Simulation summary

r²SCAN run on Al on Si's site with added H near the interface of nitrided SiO2 on the polar faces of 4H-SiC, 5.8 Å into the 4H-SiC from interface 1, the Si face, (0001), of 4H-SiC against nitrided SiO2 (remark: one site in one model; one charge is only metastable; the same calculation in HSE06 missed its lab check) finished: trap energy E_T − E_V for the +1/0 transition, with E_V of 4H-SiC = -0.16 eV, trap energy E_T − E_V for the 0/-1 transition, with E_V of 4H-SiC = 3.00 eV